Calculations on an O atom (bonded to Mo) of intact adsorbed MoOCl4 on amorphous Al2O3 with 7.2 OH per nm² (coverage 0.90 per nm²) with r2SCAN on r2SCAN+rVV10 geometries (remark: one small patch, and a learned potential made the glass; the surface is metastable, as it has a lower form) yield a Bader charge on O in the ground state of -0.65 e.
Calculations on the reaction ScHCp2* + H* → ScCp2* + H2* on Al/Sc-terminated Al3Sc(111) with optB88-vdW//rev-vdW-DF2 (remark: this method puts whole depositions too far uphill) yield a ΔE of reaction with adsorbates at infinite separation of 0.57 eV.